Computed values

Task: estimate the DFT (r2SCAN) result for Mg2Mn2C3 (magnesium manganese carbide) (C2/m, No. 12).
Answer: average volume per atom 11.2 A^3/atom

Task: estimate the DFT (r2SCAN) result for Ba2PdMoTe4 (barium palladium molybdenum telluride) (P1, No. 1).
Answer: average volume per atom 34.5 A^3/atom